Computed values

Q: What does MS0 give for Mg4IrCu3 in P4/mmm (remark: doubtful: it includes the strain energy of another functional's geometry)?
A: The formation enthalpy is -0.15 eV/atom.

Task: estimate the DFT-PBEsol result for Rb2SnBrI3 in Immm.
Answer: harmonic mean of the directional hole effective masses 0.106 m₀

Q: What does DFT-PBEsol give for ordered Sn0.1Si0.4Ge0.5 in R3m (remark: without LO-TO splitting)?
A: The maximum zone-center phonon frequency (no LO-TO splitting) is 394 1/cm.

Q: What does DFT-PBEsol give for MgGeN2 in R-3m?
A: The cell volume per atom is 9.5 Å³ per atom.

Q: What does DFT-PBEsol give for NaSbSe2 in R-3m?
A: The formation enthalpy is -0.63 eV/atom.

Task: estimate the SCAN result for MgCdGe2P4 in I-4.
Answer: computed energy band gap 1.68 eV

Q: What does DFT-PBEsol give for TiTaAlC in P-3m1?
A: The phonon-limited basal-plane resistivity at 300 K is 12.35 μΩ-cm, the c-axis electron-phonon resistivity at 300 K is 96.72 μΩ-cm, the electron-phonon mass enhancement parameter λ is 0.175 and the electronic mean free path ℓ at 300 K is 13.97 nm.

Q: What does MACE-MPA-0 (machine-learned potential) give for Ba2YTaO6 in C2/m (remark: without LO-TO splitting)?
A: The maximum zone-center phonon frequency (no LO-TO splitting) is 770 1/cm.

Q: What does DFT-PBEsol give for AlAsO4 in P2_1 (on the lattice of AlPO4)?
A: The softest optical mode frequency at q = 0 (negative if unstable) is -25.35 1/cm.

Q: What does DFT-r2SCAN give for TiAl4 in R-3m?
A: The phonon-limited basal-plane resistivity at 300 K is 8.783 μΩ-cm, the c-axis electron-phonon resistivity at 300 K is 42.68 μΩ-cm, the electron-phonon mass enhancement parameter λ is 0.499 and the electronic mean free path ℓ at 300 K is 10.72 nm.

Q: What does PBEsol+DMFT give for Heusler NbCo2Al in Fm-3m?
A: The maximum PM-phase persistent d-shell moment is 0.575 Bohr magnetons, the largest instantaneous d-shell magnetic moment is 1.709 Bohr magnetons and the effective mass enhancement is 2.071.

Task: estimate the vdW-DF-C09 result for Co2SnGe2 in P-3m1.
Answer: average DOS within approximately ±0.2 eV of the Fermi level 0.626 states/eV per atom